{"formula": "trigonal ZnSiF6", "sg": "P-31c, trigonal", "xc": "r2SCAN meta-GGA", "electrons per atom (filled shells, Zn 3d)": 10, "band centre from the valence band top (filled shells, Zn 3d) [eV]": -2.28, "electrons per atom (filled shells, Si 3p)": 0.6, "band centre from the valence band top (filled shells, Si 3p) [eV]": -4.62, "electrons per atom (filled shells, F 2p)": 5.7, "band centre from the valence band top (filled shells, F 2p) [eV]": -2.38}
{"formula": "cubic europium copper manganese oxide EuCu3Mn4O12", "sg": "Im-3, cubic", "xc": "r2SCAN+U", "electrons per atom (filled shells, Mn 3d)": 4.8, "band centre from the Fermi level (filled shells, Mn 3d) [eV]": -5.00, "electrons per atom (filled shells, O 2p)": 5.0, "band centre from the Fermi level (filled shells, O 2p) [eV]": -4.13}
{"formula": "monoclinic hafnium indium nitride Hf4InN", "sg": "P2/m, monoclinic", "xc": "r2SCAN meta-GGA", "electrons per atom (filled shells, Hf 5d)": 2.9, "band centre from the Fermi level (filled shells, Hf 5d) [eV]": -1.94, "electrons per atom (filled shells, In 5s)": 1.1, "band centre from the Fermi level (filled shells, In 5s) [eV]": -6.15, "electrons per atom (filled shells, In 5p)": 2.3, "band centre from the Fermi level (filled shells, In 5p) [eV]": -2.80}
{"formula": "monoclinic C2H3CuN4", "sg": "P2_1/c, monoclinic", "xc": "r2SCAN+rVV10", "electrons per atom (filled shells, Cu 3d)": 9.7, "band centre from the valence band top (filled shells, Cu 3d) [eV]": -1.01, "electrons per atom (filled shells, C 2p)": 2.0, "band centre from the valence band top (filled shells, C 2p) [eV]": -6.64, "electrons per atom (filled shells, N 2p)": 3.6, "band centre from the valence band top (filled shells, N 2p) [eV]": -5.99}